Calculated properties

Formula	Symmetry	Case	Functional	Ionization potential [eV]
NbVO₅	P4/nmm	(100)-oriented surface, 10.2-Å-thick slab	DFT-HSE06	8.4